When the N_O–Li_Zn center in monoclinic InGaZnO₄ (P2/m) (S = 1/2 center in charge state +3 on the O site (2 Ga + 2 Zn, d_avg = 1.99 Å), symmetry close to C1, host with ordered rows of Ga and Zn) is calculated with r2SCAN on HSE06 geometries, the integrated spin density summed over all Ga sites is 0.02 electrons, the integrated spin density summed over all In sites is 0.01 electrons, the integrated spin density summed over all Li sites is 0.02 electrons, the integrated spin density summed over all N sites is 0.60 electrons, the integrated spin density summed over all O sites is 0.34 electrons and the integrated spin density summed over all Zn sites is 0.00 electrons. We ran r2SCAN on r2SCAN+rVV10 geometries on the reaction Si-O + HF → Si-F + H-O of one molecule with one Si-O bond in organosilicate glass (SiCOH) with CH3/Si = 1 (Si₂₂C₂₂O₃₃H₆₆ model) (attack at the Si of one SiO3C1 unit, 1.63 Å bond taken as typical, leaving O shared by 2 Si with a bridging angle of 148°) (remark: the same calculation in r2SCAN+rVV10 missed its lab check on reaction energies; the glass is a bond-switching model) and found that its net reaction energy E_rxn (reference: molecule in vacuum and empty glass matrix, negative values favorable) is -0.23 eV. We ran PBEsol on HSE06 geometries on the point defect Ge_N in wurtzite GaN (charge 0, spin 1/2, about C1 symmetry, nucleus: Ga with 4 N at 1.92 to 1.95 Å, 5.01 Å from the atom with the most spin) and found that its ⁶⁹Ga quadrupolar coupling constant CQ is -7.16 MHz and its Voronoi spin population of the atom is 0.007 electrons. We ran RPBE on WSi2 (I4/mmm) (C11b structure, in shear on (110) along [1-11], other stresses relaxed) and found that its true stress in shear at 21% strain is 25.8 GPa, its true stress in shear at 24.5% strain is 26.3 GPa and its true stress in shear at 28% strain is 25.5 GPa. We ran r2SCAN+rVV10 on MoO₂Cl₂ on free-standing monolayer MoS₂ with 1/16 of the top-layer S atoms removed (molecularly adsorbed at 0.72 per nm²) (remark: not checked against measurements; at best metastable, as a reacted form is lower in r2SCAN+rVV10) and found that its adsorbate binding energy Eb (more negative = stronger binding) is -0.48 eV. When GaN (P63mc) with Be on 6.25% of the Ga sites (2.7×10²¹ cm⁻³) (periodic array of neutral dopants, at the undoped r2SCAN lattice, no spin-orbit coupling) is calculated with LAK on r2SCAN geometries (remark: the same calculation in HSE06 missed its lab check), the hole effective mass from the plasma frequency is 1.52 m₀ and the bare plasma frequency ωp is 1.58 eV. We ran ωB97M-V/SMD//B3LYP-D4 on the second transition state in the aqueous cleavage of the Si-N bond of Si(NH2)2F-NHSiH3 (a cluster model of silicon nitride) by water (no further explicit waters, etchant at 1 mol/L, associative path; at this point: H transfer) and found that its Wiberg index of the scissile Si–N bond to the leaving group is 0.43, its IAO charge on the central Si atom is 1.81 e and its net atomic charge of the leaving N from IAO population analysis is -1.08 e. We ran HSE06 on r2SCAN+rVV10 geometries on monoclinic ZrO₂ (P21/c) alloyed with Al and Ta at 6.25% and 6.25% of the metal sites, respectively (coherent with the (001) plane of the polar phase at 0% biaxial strain, in its own most stable orientation, one SQS supercell (Zr₂₈Al₂Ta₂O₆₄)) (remark: not checked against measurements) and found that its theoretical band-gap energy (counting any defect levels) is 5.1 eV. When the (112̄2) twin interface in WC with the WC-type structure is calculated with r2SCAN meta-GGA, the largest interstitial void radius, measured to the nearest nucleus is 1.82 Å. When an O atom (bonded to 2 In and 1 Ga; 3.59 Å from the defect) at an O vacancy (charge 0; the missing O was bonded to 2 In and 2 Ga; nearest metals In at 2.0 Å, In at 2.0 Å, Ga at 2.1 Å, Ga at 2.5 Å and Ga at 3.1 Å) in indium gallium oxide (amorphous, 1 In per 5 Ga) is calculated with LAK on r2SCAN geometries (remark: such values missed their lab check; a learned potential made the glass), the ¹⁷O quadrupolar coupling constant C_Q is 5.29 MHz. When the reaction Ge2H6 → GeH2(GeH3)* + H* (opening one of the surface's Si-O bonds) on dried amorphous SiO₂ surface exposing strained Si sites (free OH density 1.4 nm⁻²) (1.45 nm² slab cell, gas phase at 10 Pa) is calculated with transition-state theory on r2SCAN+rVV10 (remark: this method missed its lab check on sticking probabilities; one patch of a glass that a learned potential made; the slab has a lower form), the Arrhenius activation energy of the surface reaction starting from the adsorbed state at 250 °C is 0.61 eV, the log10 of the first-order pre-exponential factor for reaction of the adsorbed species in s⁻¹ at 250 °C is 11.2, the log10 of the first-order rate constant for reaction of the adsorbed species, in s⁻¹, at 250 °C is 5.3, the lg(k_rev/s⁻¹), T = 250 °C is 1.4 and the log10 of the one-way (forward) rate per site in s⁻¹ at 250 °C, with no reverse reaction is -2.5. When an isolated neutral Al–Sr atom pair (collision treated classically, repulsive wall only, lowest state found, as a function of relative translational energy) is calculated with scalar-relativistic MP2 (remark: not checked against measurements), the diffusion cross section at 100 eV is 3.98 Å², the diffusion cross section at 300 eV is 2.16 Å², the diffusion cross section at 1000 eV is 1.03 Å² and the diffusion cross section at 3000 eV is 0.474 Å².